Simulation summary

Within r²SCAN+rVV10 with HSE06 band edges, an Ag monovacancy (VAg) in AgCuCdGeSe₄ (I-4) is found to have an acceptor ionization energy (0/−1) of 0.05 eV and an acceptor level (0/−1) below Ec of 0.76 eV.